{"formula": "SbB3O6", "sg": "C2", "xc": "r²SCAN", "remark": "signs depend on the cell's orientation", "piezoelectric polarisation per unit strain, e14 [C m⁻²]": 0.07, "piezoelectric polarisation per unit strain, e16 [C m⁻²]": -0.65, "piezoelectric polarisation per unit strain, e21 [C m⁻²]": -0.70, "piezoelectric polarisation per unit strain, e22 [C m⁻²]": -0.57, "piezoelectric polarisation per unit strain, e23 [C m⁻²]": -0.35, "piezoelectric polarisation per unit strain, e25 [C m⁻²]": 0.08}